Relaxed structures from a DFT study of these cases:
- a C vacancy with added 3 H near the interface of SiO2 on the polar faces of 4H-SiC
- a C vacancy near the interface of SiO2 on the polar faces of 4H-SiC

They can include metastable forms and reference structures, such as a clean host or a free molecule. Learned potentials proposed many of the starting structures, and made any amorphous part.

A periodic cell (C90H11O63Si120, charge +2, net moment 1 μB), relaxed in HSE06:
284
Lattice="11.0972 0 0 -0.4268 11.089 0 -0.8096 0.6209 25.9901" pbc="T T T"
C 4.06 4.638 0.497
C 4.931 1.637 0.639
C 3.17 7.629 0.618
C 7.962 1.045 0.723
C 1.884 2.384 0.749
C 0.967 5.302 0.71
C 6.156 6.867 0.693
C 8.275 9.03 0.697
C 2.317 10.563 0.748
C 10.849 0.114 0.76
C 10.008 3.051 0.783
C 7.03 3.891 0.768
C 9.182 6.068 0.798
C 0.182 8.292 0.797
C 5.305 9.819 0.773
Si 2.75 5.858 1.146
Si 3.625 2.902 1.211
Si 6.595 2.176 1.33
Si 5.736 5.134 1.273
Si 7.853 7.323 1.334
Si 4.876 8.088 1.314
Si 1.896 8.822 1.324
Si 7.035 10.326 1.253
Si 4.033 11.045 1.34
Si 1.457 0.663 1.36
Si 0.601 3.58 1.363
Si 8.735 4.32 1.374
Si -0.227 6.587 1.419
Si 9.98 9.501 1.363
Si 9.632 1.364 1.484
C 3.616 2.903 3.145
C 2.748 5.852 3.104
C 1.466 0.669 3.246
C 6.595 2.152 3.224
C 0.611 3.611 3.246
C 5.728 5.117 3.18
C 7.875 7.321 3.224
C 4.879 8.075 3.206
C 1.905 8.81 3.218
C 7.036 10.312 3.18
C 4.036 11.036 3.227
C 9.601 1.388 3.324
C 8.732 4.359 3.251
C -0.223 6.575 3.278
C 9.999 9.523 3.251
Si 6.174 0.427 3.829
Si 3.182 1.179 3.816
Si 5.311 3.392 3.803
Si 2.33 4.138 3.773
Si 7.438 5.598 3.83
Si 4.447 6.344 3.795
Si 1.494 7.079 3.824
Si 6.593 8.573 3.815
Si 3.607 9.306 3.837
Si 0.209 1.897 3.895
Si 8.301 2.635 3.863
Si 10.44 4.849 3.866
Si 9.58 7.806 3.868
Si 0.618 10.027 3.855
Si 8.726 10.75 3.88
C 6.175 0.415 5.734
C 3.183 1.176 5.727
C 5.313 3.386 5.712
C 2.322 4.15 5.68
C 7.445 5.598 5.731
C 4.454 6.346 5.711
C 1.488 7.086 5.728
C 6.592 8.566 5.726
C 3.609 9.301 5.745
C 0.201 1.899 5.779
C 8.303 2.634 5.756
C 10.433 4.857 5.753
C 9.584 7.81 5.759
C 0.622 10.03 5.758
C 8.726 10.754 5.77
Si 6.594 2.141 6.314
Si 3.585 2.923 6.274
Si 0.628 3.639 6.334
Si 5.736 5.116 6.321
Si 2.754 5.86 6.335
Si -0.218 6.584 6.346
Si 7.868 7.328 6.342
Si 4.89 8.066 6.348
Si 4.039 11.022 6.327
Si 1.481 0.664 6.362
Si 9.582 1.392 6.363
Si 8.724 4.364 6.352
Si 1.908 8.804 6.367
Si 10.013 9.531 6.378
Si 7.021 10.275 6.375
C 9.58 1.387 8.25
C 6.586 2.126 8.235
C 3.564 2.94 8.161
C 0.628 3.642 8.22
C 5.74 5.112 8.22
C 2.749 5.864 8.24
C -0.209 6.585 8.234
C 7.87 7.329 8.229
C 1.486 0.663 8.265
C 8.725 4.351 8.25
C 4.895 8.066 8.258
C 1.919 8.809 8.275
C 10.021 9.534 8.274
C 7.024 10.277 8.285
C 4.044 11.026 8.268
Si 4.837 1.706 8.623
Si 1.871 2.404 8.824
Si 10.04 3.101 8.83
Si 6.99 3.85 8.822
Si 4.032 4.656 8.817
Si 9.169 6.11 8.812
Si 7.885 0.905 8.904
Si 1.053 5.352 8.882
Si 6.177 6.828 8.876
Si 3.196 7.572 8.899
Si 0.21 8.302 8.886
Si 8.312 9.036 8.892
Si 5.328 9.778 8.91
Si 2.347 10.532 8.897
Si -0.653 11.258 8.894
H 4.555 2.006 10.18
C 1.892 2.395 10.749
C 10.076 3.07 10.699
C 6.95 3.757 10.695
C 4.052 4.642 10.741
C 9.176 6.088 10.666
C 7.941 0.878 10.833
C 1.066 5.333 10.8
C 6.193 6.777 10.782
C 3.216 7.552 10.817
C 0.231 8.291 10.781
C 8.332 9.013 10.791
C 5.365 9.719 10.826
C 2.424 10.561 10.805
C -0.608 11.253 10.796
Si 3.57 2.947 11.104
Si 8.754 4.32 11.09
Si 1.527 0.666 11.421
H 5.46 1.074 11.382
Si 5.782 5.049 11.402
Si -0.238 6.551 11.39
Si 7.907 7.268 11.388
Si 1.933 8.785 11.426
Si 10.047 9.522 11.393
Si 9.662 1.399 11.466
Si 0.615 3.628 11.451
Si 2.758 5.837 11.455
Si 4.932 7.994 11.473
Si 7.074 10.228 11.457
Si 6.829 2.122 11.601
Si 4.1 10.796 11.613
H 4.241 2.317 12.259
C 8.754 4.298 12.814
C 1.534 0.671 13.277
C 5.822 5.035 13.279
C -0.262 6.514 13.288
C 7.923 7.236 13.278
C 1.906 8.782 13.294
C 10.042 9.534 13.255
C 7.051 10.247 13.339
C 9.626 1.424 13.441
C 0.596 3.603 13.397
C 2.803 5.821 13.36
C 4.941 8.021 13.41
C 6.657 2.145 13.468
C 4.058 10.941 13.47
Si 10.226 4.778 13.835
Si 7.663 5.408 13.795
Si 8.424 2.863 13.926
Si 4.57 6.266 13.941
Si 1.441 7.054 13.899
Si 9.616 7.792 13.852
Si 0.632 10.024 13.893
Si 8.765 10.741 13.947
Si 6.217 0.377 14.034
Si 0.271 1.853 14.009
C 3.603 2.917 14.037
Si 6.69 8.486 13.973
Si 3.184 1.083 14.102
Si 5.421 3.418 14.127
Si 3.573 9.158 14.083
Si 2.214 4.215 14.161
C 8.774 4.404 15.135
H 1.296 7.149 15.345
O 9.553 7.916 15.475
O 0.599 10.171 15.531
O 6.077 0.404 15.63
O 4.801 6.153 15.56
O 7.01 8.526 15.593
O 8.751 10.476 15.567
O 2.967 0.802 15.693
O 0.491 1.65 15.655
O 5.757 3.714 15.705
O 1.791 4.599 15.705
O 3.323 8.888 15.674
Si 8.502 8.967 16.149
H 8.767 4.451 16.22
Si 1.488 0.465 16.278
Si 5.194 4.953 16.594
Si 2.35 5.145 17.141
O 2.447 6.753 17.145
Si 6.24 0.738 17.201
H 10.461 1.92 17.172
Si 3.083 8.241 17.167
O 7.487 1.745 17.32
O 3.82 4.497 17.298
O 8.745 8.912 17.711
O 4.911 1.481 17.757
O 6.172 5.398 17.777
O 4.549 8.187 17.812
O 6.074 10.399 17.916
O 1.142 11.463 17.869
O 10.042 1.603 17.976
O 2.092 9.117 18.086
Si 8.608 2.168 18.407
O 1.499 4.593 18.386
O 8.656 3.792 18.513
O 8.916 6.466 18.732
Si 5.57 9.066 18.691
Si 8.375 7.972 18.975
Si 1.455 10.304 18.991
O 6.769 8.073 19.095
Si 4.547 2.22 19.162
O 2.982 2.593 19.273
O 5.451 3.505 19.43
Si 5.844 5.065 19.37
Si 8.673 5.065 19.519
Si 1.884 3.689 19.693
O 0.05 9.971 19.683
O 8.171 1.453 19.785
H 4.79 5.926 19.9
O 4.817 9.546 20.015
O 0.535 2.978 20.224
O 7.215 5.221 20.207
O 2.484 10.671 20.199
O 4.954 1.155 20.292
O 9.035 8.575 20.299
O 9.794 4.831 20.644
Si 4.036 10.768 20.699
O 2.445 4.633 20.908
Si 10.074 9.673 20.851
Si 8.668 1.158 21.29
Si -0.514 3.584 21.313
O 9.238 10.97 21.322
O 9.53 2.454 21.746
O 1.053 6.691 21.76
O -0.245 9.014 22.104
O 7.342 0.931 22.207
Si 1.649 5.243 22.189
O 4.506 10.685 22.242
O 0.407 4.216 22.505
Si 0.195 7.624 22.766
Si 5.623 11.531 23.071
O 9.969 6.782 23.208
O 2.526 5.511 23.52
O 5.233 1.581 23.841
O 8.817 4.461 24.112
O 1.145 7.906 24.053
O 4.113 3.706 24.225
O 9.758 2.035 24.326
O 5.08 5.995 24.314
O 3.936 8.188 24.269
O 6.68 8.25 24.283
O 2.377 10.115 24.328
O 8.711 10.378 24.342
O 6.163 10.657 24.307
O -0.002 11.252 24.334
O 2.627 1.585 24.363
Si 9.583 5.872 24.473
Si 3.682 5.18 24.6
Si 4.077 2.21 24.741
Si 5.32 7.519 24.811
Si 2.44 8.563 24.755
Si 7.316 9.674 24.829
Si 1.499 11.324 24.891
Si 9.631 11.63 24.884
Si 8.791 3.121 25.046
O 7.446 2.139 25.341
O -0.107 5.657 25.296
O 8.553 6.765 25.359
H 0.992 3.012 25.644
H 6.252 4.501 25.664
H -0.648 8.868 25.693
H 4.467 10.448 25.67

A periodic cell (C90H11O63Si120, charge +2, net moment 1 μB), relaxed in HSE06:
284
Lattice="11.0972 0 0 -0.4268 11.089 0 -0.8096 0.6209 25.9901" pbc="T T T"
C 4.074 4.635 0.502
C 4.944 1.636 0.642
C 3.182 7.626 0.621
C 7.979 1.043 0.722
C 0.981 5.3 0.716
C 6.171 6.864 0.693
C 8.29 9.028 0.697
C 10.865 0.11 0.761
C 1.899 2.381 0.755
C 10.026 3.049 0.786
C 7.047 3.89 0.768
C 9.198 6.067 0.799
C 0.196 8.289 0.802
C 5.319 9.817 0.774
C 2.331 10.56 0.752
Si 3.639 2.899 1.215
Si 2.764 5.854 1.151
Si 6.611 2.174 1.328
Si 5.752 5.132 1.272
Si 7.868 7.322 1.334
Si 4.891 8.086 1.313
Si 1.908 8.82 1.328
Si 7.051 10.324 1.252
Si 4.047 11.042 1.342
Si 1.471 0.66 1.365
Si 0.617 3.578 1.37
Si 8.753 4.319 1.373
Si -0.213 6.584 1.426
Si 9.995 9.498 1.367
Si 9.65 1.361 1.484
C 3.633 2.899 3.15
C 2.763 5.848 3.114
C 6.614 2.15 3.22
C 8.754 4.361 3.249
C 5.746 5.114 3.181
C 7.892 7.321 3.225
C 4.894 8.072 3.204
C 1.918 8.808 3.223
C 7.053 10.309 3.178
C 4.051 11.033 3.227
C 1.482 0.667 3.251
C 9.622 1.384 3.323
C 0.631 3.608 3.255
C -0.208 6.572 3.286
C 10.016 9.521 3.256
Si 6.19 0.424 3.827
Si 3.198 1.174 3.821
Si 5.328 3.388 3.8
Si 2.35 4.13 3.785
Si 7.458 5.597 3.825
Si 4.463 6.344 3.791
Si 1.508 7.078 3.827
Si 6.608 8.572 3.814
Si 3.621 9.302 3.837
Si 0.228 1.895 3.903
Si 8.325 2.635 3.854
Si 10.46 4.845 3.875
Si 9.596 7.806 3.874
Si 0.633 10.028 3.866
Si 8.742 10.749 3.881
C 6.191 0.413 5.724
C 3.199 1.164 5.733
C 8.336 2.637 5.735
C 5.334 3.381 5.709
C 2.35 4.135 5.705
C 7.469 5.599 5.728
C 4.469 6.344 5.711
C 1.499 7.087 5.736
C 6.605 8.564 5.725
C 3.621 9.293 5.738
C 0.223 1.898 5.789
C 10.46 4.853 5.767
C 9.599 7.811 5.766
C 0.638 10.035 5.773
C 8.741 10.755 5.771
Si 6.633 2.139 6.295
Si 3.617 2.891 6.288
Si 5.762 5.115 6.289
Si 2.763 5.861 6.317
Si 7.881 7.332 6.346
Si 4.902 8.068 6.349
Si 4.057 11.01 6.33
Si 1.5 0.671 6.391
Si 9.602 1.394 6.363
Si 0.652 3.629 6.364
Si 8.748 4.36 6.351
Si -0.207 6.583 6.358
Si 1.923 8.807 6.377
Si 10.026 9.534 6.387
Si 7.033 10.276 6.372
C 9.602 1.39 8.248
C 6.646 2.131 8.164
C 3.619 2.9 8.213
C 8.742 4.357 8.247
C 5.765 5.119 8.213
C -0.2 6.588 8.245
C 7.873 7.332 8.233
C 4.055 11.008 8.233
C 1.508 0.683 8.303
C 0.661 3.63 8.259
C 2.752 5.867 8.258
C 4.9 8.064 8.262
C 1.927 8.811 8.285
C 10.028 9.54 8.281
C 7.03 10.277 8.279
Si 4.051 4.65 8.571
Si 4.944 1.658 8.693
Si 10.05 3.103 8.842
Si 7.011 3.834 8.81
Si 9.172 6.116 8.819
Si 7.901 0.911 8.882
Si 1.923 2.413 8.93
Si 1.044 5.346 8.906
Si 6.181 6.843 8.885
Si 3.204 7.585 8.915
Si 0.213 8.309 8.898
Si 8.314 9.044 8.897
Si 5.326 9.787 8.904
Si 2.366 10.541 8.909
Si -0.642 11.267 8.905
H 3.935 3.887 10.138
H 5.099 1.695 10.167
C 10.037 3.085 10.709
C 6.934 3.775 10.681
C 9.155 6.103 10.671
C 7.908 0.888 10.81
C 1.037 5.342 10.82
C 6.162 6.788 10.788
C 3.196 7.552 10.828
C 0.209 8.303 10.792
C 8.304 9.026 10.796
C 5.329 9.76 10.824
C 2.392 10.572 10.817
C -0.644 11.266 10.804
C 1.883 2.431 10.867
C 4.02 4.543 11.03
Si 8.721 4.337 11.096
Si 1.483 0.678 11.438
Si 5.793 5.056 11.442
Si -0.267 6.569 11.404
Si 7.883 7.283 11.394
Si 1.909 8.803 11.437
Si 10.019 9.536 11.402
Si 9.616 1.413 11.467
Si 6.755 2.115 11.548
Si 0.561 3.636 11.479
Si 2.708 5.855 11.497
Si 4.903 8.024 11.484
Si 7.039 10.252 11.451
Si 4.061 10.86 11.621
H 4.363 1.812 11.656
Si 3.388 2.943 11.849
C 8.707 4.329 12.821
C 1.477 0.678 13.293
C 5.804 5.07 13.306
C -0.3 6.533 13.3
C 7.889 7.259 13.285
C 1.871 8.802 13.306
C 10.007 9.553 13.266
C 7.013 10.27 13.333
C 9.573 1.445 13.44
C 6.592 2.165 13.428
C 0.533 3.63 13.429
C 2.755 5.858 13.395
C 4.908 8.044 13.418
C 4.012 10.961 13.487
C 3.501 2.954 13.717
Si 7.626 5.435 13.817
Si 8.359 2.884 13.91
Si 10.171 4.799 13.853
Si 1.396 7.085 13.924
Si 9.58 7.813 13.858
Si 0.598 10.042 13.909
Si 8.722 10.761 13.947
Si 6.172 0.404 14.019
Si 0.213 1.87 14.022
Si 4.536 6.294 13.957
Si 6.657 8.514 13.976
Si 3.134 1.121 14.077
Si 5.335 3.426 14.056
Si 3.538 9.184 14.09
Si 2.161 4.237 14.17
C 8.717 4.419 15.146
H 1.235 7.177 15.369
O 9.521 7.936 15.482
O 0.61 10.199 15.548
O 6.071 0.437 15.621
O 4.768 6.157 15.573
O 6.98 8.551 15.596
O 8.721 10.498 15.568
O 2.931 0.928 15.68
O 0.43 1.66 15.667
O 5.572 3.656 15.658
O 1.807 4.577 15.733
O 3.296 8.903 15.682
H 8.707 4.458 16.231
Si 8.472 8.991 16.153
Si 1.474 0.509 16.28
Si 5.149 4.929 16.578
H 10.416 1.876 17.148
O 2.407 6.769 17.148
Si 6.22 0.749 17.195
Si 2.327 5.161 17.169
Si 3.059 8.251 17.173
O 7.455 1.77 17.336
O 3.802 4.539 17.364
O 6.195 5.328 17.721
O 8.727 8.933 17.713
O 4.885 1.469 17.767
O 4.528 8.188 17.813
O 6.059 10.402 17.897
O 1.151 11.488 17.87
O 10.016 1.585 17.973
O 2.077 9.131 18.095
Si 8.595 2.174 18.411
O 1.47 4.605 18.407
O 8.673 3.798 18.515
O 8.917 6.482 18.733
Si 5.556 9.072 18.681
Si 8.364 7.986 18.974
Si 1.446 10.324 18.992
O 6.755 8.075 19.083
Si 4.531 2.218 19.169
O 2.967 2.599 19.279
Si 5.846 5.051 19.324
O 5.447 3.496 19.431
Si 8.674 5.076 19.513
Si 1.87 3.693 19.705
O 0.037 9.995 19.678
O 8.162 1.465 19.794
H 4.793 5.934 19.817
O 4.81 9.558 20.007
O 0.521 2.984 20.238
O 7.205 5.227 20.178
O 2.474 10.677 20.207
O 4.938 1.163 20.308
O 9.018 8.596 20.298
O 9.782 4.847 20.652
Si 4.028 10.771 20.703
Si 10.067 9.687 20.849
O 2.441 4.63 20.92
Si 8.663 1.169 21.296
Si -0.527 3.599 21.323
O 9.239 10.986 21.33
O 9.515 2.471 21.757
O 1.063 6.699 21.764
O -0.246 9.019 22.094
O 7.34 0.932 22.212
Si 1.648 5.248 22.197
O 4.508 10.678 22.245
O 0.398 4.232 22.514
Si 0.202 7.635 22.764
Si 5.624 11.524 23.074
O 9.98 6.788 23.212
O 2.527 5.511 23.53
O 5.237 1.573 23.849
O 8.834 4.463 24.118
O 1.151 7.921 24.051
O 4.12 3.704 24.226
O 9.78 2.035 24.33
O 5.089 5.992 24.315
O 3.947 8.184 24.271
O 6.692 8.246 24.283
O 2.398 10.118 24.336
O 8.721 10.379 24.342
O 6.171 10.651 24.308
O 0.011 11.241 24.336
O 2.631 1.587 24.369
Si 9.6 5.875 24.476
Si 3.69 5.179 24.602
Si 4.083 2.209 24.744
Si 5.332 7.516 24.811
Si 2.452 8.564 24.756
Si 7.328 9.672 24.828
Si 1.51 11.322 24.895
Si 9.645 11.627 24.885
Si 8.811 3.12 25.048
O 7.466 2.137 25.341
O -0.091 5.66 25.301
O 8.571 6.771 25.362
H 1.006 3.01 25.65
H 6.269 4.502 25.663
H -0.635 8.863 25.697
H 4.48 10.447 25.672

A periodic cell (C90H11O63Si120, charge +1), relaxed in HSE06:
284
Lattice="11.0972 0 0 -0.4268 11.089 0 -0.8096 0.6209 25.9901" pbc="T T T"
C 4.063 4.636 0.504
C 4.935 1.636 0.647
C 3.171 7.626 0.627
C 7.967 1.046 0.729
C 0.972 5.301 0.723
C 6.16 6.865 0.699
C 8.278 9.03 0.703
C 10.854 0.112 0.767
C 1.889 2.382 0.76
C 10.016 3.052 0.792
C 7.036 3.892 0.775
C 9.187 6.07 0.804
C 0.184 8.29 0.805
C 5.308 9.818 0.78
C 2.32 10.561 0.758
Si 3.629 2.9 1.226
Si 2.755 5.854 1.165
Si 6.6 2.177 1.341
Si 5.74 5.132 1.285
Si 7.857 7.323 1.346
Si 4.88 8.086 1.325
Si 1.896 8.819 1.337
Si 7.038 10.327 1.264
Si 1.461 0.662 1.376
Si 0.609 3.579 1.382
Si 8.741 4.323 1.384
Si -0.223 6.586 1.434
Si 9.984 9.5 1.376
Si 4.036 11.044 1.353
Si 9.638 1.363 1.493
C 2.754 5.845 3.12
C 6.601 2.154 3.228
C 3.623 2.9 3.154
C 5.733 5.116 3.188
C 7.879 7.322 3.232
C 4.883 8.071 3.21
C 1.905 8.805 3.226
C 7.039 10.312 3.185
C 4.038 11.035 3.234
C 1.471 0.668 3.257
C 9.61 1.386 3.328
C 0.623 3.609 3.261
C 8.742 4.363 3.256
C -0.218 6.573 3.289
C 10.002 9.522 3.26
Si 6.176 0.428 3.84
Si 3.187 1.18 3.837
Si 5.314 3.392 3.82
Si 2.344 4.129 3.805
Si 7.442 5.597 3.844
Si 4.452 6.343 3.812
Si 1.501 7.072 3.841
Si 6.595 8.574 3.826
Si 3.608 9.301 3.843
Si 0.216 1.895 3.913
Si 8.312 2.638 3.865
Si 10.451 4.846 3.883
Si 9.585 7.805 3.883
Si 0.622 10.027 3.872
Si 8.729 10.751 3.892
C 6.174 0.419 5.733
C 3.186 1.174 5.741
C 8.322 2.641 5.739
C 5.32 3.388 5.72
C 2.346 4.131 5.718
C 7.448 5.599 5.742
C 4.459 6.345 5.723
C 1.498 7.072 5.741
C 6.592 8.57 5.733
C 3.606 9.291 5.734
C 0.208 1.897 5.793
C 10.453 4.851 5.765
C 9.588 7.809 5.769
C 0.624 10.03 5.772
C 8.725 10.758 5.778
Si 6.616 2.151 6.307
Si 3.615 2.901 6.342
Si 5.735 5.115 6.346
Si 4.033 11.008 6.333
Si 1.487 0.669 6.393
Si 9.585 1.399 6.372
Si 0.649 3.629 6.37
Si 8.74 4.366 6.355
Si 2.768 5.845 6.37
Si -0.211 6.58 6.36
Si 7.867 7.332 6.354
Si 4.886 8.068 6.358
Si 1.909 8.794 6.374
Si 10.012 9.534 6.392
Si 7.014 10.284 6.385
C 6.628 2.154 8.17
C 3.623 2.892 8.248
C 8.747 4.365 8.24
C 5.732 5.118 8.241
C -0.206 6.583 8.242
C 7.862 7.343 8.237
C 4.021 10.995 8.22
C 1.484 0.671 8.296
C 9.579 1.398 8.256
C 0.662 3.626 8.258
C 2.766 5.838 8.276
C 4.884 8.071 8.265
C 1.906 8.791 8.271
C 10.009 9.541 8.283
C 7.005 10.295 8.291
Si 4.93 1.636 8.695
Si 10.053 3.111 8.839
Si 7.01 3.87 8.806
Si 9.168 6.125 8.815
Si 7.867 0.941 8.895
Si 1.936 2.398 8.913
Si 4.042 4.605 8.904
Si 1.059 5.348 8.903
Si 6.164 6.843 8.88
Si 3.187 7.564 8.908
Si 0.194 8.301 8.893
Si 8.29 9.06 8.899
Si 5.293 9.797 8.909
Si 2.328 10.512 8.898
Si -0.666 11.272 8.902
H 5.133 1.529 10.14
C 10.071 3.1 10.707
C 7.024 3.907 10.668
C 9.164 6.143 10.669
C 7.817 0.971 10.831
C 1.963 2.398 10.835
C 4.044 4.61 10.824
C 1.054 5.342 10.819
C 6.157 6.857 10.784
C 3.183 7.563 10.822
C 0.165 8.286 10.787
C 8.268 9.076 10.798
C 5.265 9.832 10.835
C 2.261 10.463 10.796
C -0.689 11.287 10.8
Si 8.77 4.388 11.093
Si 1.46 0.665 11.415
Si 5.778 5.122 11.392
Si -0.263 6.562 11.397
Si 7.877 7.32 11.386
Si 1.853 8.758 11.426
Si 9.996 9.549 11.396
H 4.155 1.232 11.477
Si 9.582 1.445 11.464
H 5.184 2.532 11.523
Si 0.619 3.626 11.464
Si 2.755 5.849 11.462
Si 4.882 8.066 11.475
Si 6.987 10.31 11.452
Si 6.758 2.329 11.577
Si 3.551 3.003 11.644
Si 3.875 10.829 11.617
C 8.744 4.326 12.821
C 1.482 0.671 13.27
C 5.822 5.074 13.273
C -0.288 6.529 13.296
C 7.899 7.269 13.278
C 1.868 8.78 13.305
C 10.012 9.557 13.263
C 7.013 10.28 13.335
C 9.588 1.451 13.437
C 0.57 3.621 13.413
C 2.781 5.848 13.368
C 4.912 8.044 13.415
C 6.655 2.179 13.464
C 3.581 2.925 13.542
C 4.001 10.919 13.498
Si 10.203 4.796 13.847
Si 7.648 5.438 13.795
Si 9.593 7.814 13.848
Si 8.392 2.887 13.929
Si 4.554 6.289 13.936
Si 1.412 7.06 13.911
Si 0.611 10.037 13.894
Si 8.728 10.769 13.938
Si 6.171 0.407 14.007
Si 3.151 1.125 14.009
Si 0.23 1.866 14.002
Si 5.368 3.425 14.016
Si 6.661 8.519 13.966
Si 2.228 4.206 14.09
Si 3.539 9.169 14.095
C 8.745 4.428 15.145
H 1.256 7.117 15.358
O 9.534 7.941 15.475
O 0.657 10.211 15.534
O 6.053 0.434 15.612
O 2.932 1.022 15.628
O 5.537 3.652 15.631
O 4.781 6.159 15.56
O 6.987 8.555 15.589
O 8.729 10.504 15.562
O 0.419 1.652 15.656
O 1.944 4.497 15.686
O 3.292 8.883 15.69
Si 8.481 8.994 16.136
Si 1.505 0.534 16.246
H 8.733 4.48 16.229
Si 5.169 4.931 16.558
H 10.396 1.808 17.109
Si 2.367 5.124 17.134
O 2.405 6.736 17.134
Si 6.213 0.741 17.18
Si 3.05 8.223 17.168
O 7.452 1.759 17.333
O 3.852 4.561 17.407
O 6.238 5.307 17.694
O 8.736 8.935 17.699
O 4.883 1.465 17.762
O 4.514 8.169 17.828
O 1.199 11.485 17.839
O 6.046 10.392 17.884
O 10.015 1.563 17.96
O 2.059 9.094 18.095
Si 8.599 2.161 18.4
O 1.48 4.56 18.353
O 8.689 3.784 18.509
O 8.931 6.478 18.72
Si 5.557 9.059 18.67
Si 8.375 7.983 18.953
Si 1.459 10.32 18.968
O 6.765 8.067 19.062
Si 4.544 2.214 19.164
O 2.983 2.594 19.29
Si 5.864 5.042 19.293
O 5.469 3.487 19.427
Si 8.686 5.07 19.498
Si 1.873 3.689 19.679
O 0.047 10.023 19.672
O 8.167 1.46 19.789
H 4.813 5.929 19.779
O 4.837 9.548 20.012
O 0.525 2.98 20.22
O 7.217 5.223 20.159
O 2.495 10.666 20.181
O 4.956 1.156 20.299
O 9.033 8.595 20.275
O 9.791 4.843 20.642
Si 4.043 10.764 20.693
Si 10.075 9.69 20.834
O 2.429 4.647 20.887
Si 8.663 1.166 21.292
Si -0.52 3.592 21.309
O 9.235 10.979 21.326
O 9.524 2.465 21.748
O 1.054 6.698 21.76
O -0.245 9.015 22.081
O 7.339 0.936 22.21
Si 1.649 5.248 22.182
O 4.509 10.679 22.24
O 0.407 4.222 22.499
Si 0.196 7.634 22.764
Si 5.62 11.529 23.074
O 9.974 6.789 23.215
O 2.532 5.506 23.512
O 5.227 1.576 23.844
O 1.148 7.919 24.047
O 8.831 4.464 24.121
O 4.113 3.704 24.23
O 9.765 2.035 24.333
O 5.079 5.996 24.316
O 3.937 8.186 24.276
O 6.679 8.251 24.289
O 2.383 10.118 24.34
O 8.712 10.38 24.347
O 6.166 10.656 24.306
O 0.001 11.248 24.34
O 2.626 1.585 24.372
Si 9.592 5.878 24.483
Si 3.682 5.179 24.606
Si 4.077 2.209 24.752
Si 5.321 7.518 24.821
Si 2.442 8.564 24.766
Si 7.318 9.675 24.838
Si 1.5 11.323 24.905
Si 9.635 11.63 24.894
Si 8.801 3.123 25.057
O 7.453 2.143 25.346
O -0.098 5.667 25.305
O 8.559 6.77 25.365
H 0.995 3.011 25.656
H 6.259 4.503 25.671
H -0.649 8.865 25.701
H 4.469 10.448 25.678
